DFT results

| Crystal | Space group | Functional | Result |
|---|---|---|---|
| quadruple perovskite YCu$_{3}$Cr$_{4}$O$_{12}$ | - | r²SCAN+rVV10 | largest atomic moment 2.06 μB; magnetisation 0.00 T; lead of parallel spins over the best other order -36 meV per magnetic atom |
| Ca2GaSe4 | P21/c | r²SCAN+rVV10 | shear modulus 15 GPa; Young's modulus 38 GPa |